| Crystal | System | Functional | Remark | Result |
|---|---|---|---|---|
| free-standing fluorite (Fm-3m) CeO2(100) slab with 6 cation layers | with 3 HF taken up on each face per 29 Å² cell | r²SCAN+rVV10 | not checked against measurements | effective coordination number in cation layer 1 (counted from the surface, mean of both faces) 7.9; effective coordination number in cation layer 2 (counted from the surface, mean of both faces) 8.0; effective coordination number in cation layer 3 (counted from the surface, mean of both faces) 8.0 |
| free-standing (010) nanosheet of β-Ga2O3 (C2/m) containing 10 layers of cations | indexed on a 12.2 × 3.0 × 5.8 Å cell, with 3 × (O added as a peroxide) on each face per 69 Å² cell | r²SCAN+rVV10 | not checked against measurements | effective coordination number in cation layer 1 (counted from the surface, mean of both faces) 4.0; effective coordination number in cation layer 2 (counted from the surface, mean of both faces) 4.7; effective coordination number in cation layer 3 (counted from the surface, mean of both faces) 4.75; effective coordination number in cation layer 4 (counted from the surface, mean of both faces) 4.9; effective coordination number in cation layer 5 (counted from the surface, mean of both faces) 4.9 |
| free-standing (10-10) film of 8 cation layers cut from hexagonal (P-3m1) La2O3 | indexed on a 3.9 × 3.9 × 6.1 Å cell, bare | r²SCAN+rVV10 | not checked against measurements | effective coordination number in cation layer 1 (counted from the face with the higher vacuum level) 4.6; effective coordination number in cation layer 2 (counted from the face with the higher vacuum level) 6.0; effective coordination number in cation layer 3 (counted from the face with the higher vacuum level) 5.8; effective coordination number in cation layer 4 (counted from the face with the higher vacuum level) 6.0; effective coordination number in cation layer 5 (counted from the face with the higher vacuum level) 6.0; effective coordination number in cation layer 6 (counted from the face with the higher vacuum level) 5.8 |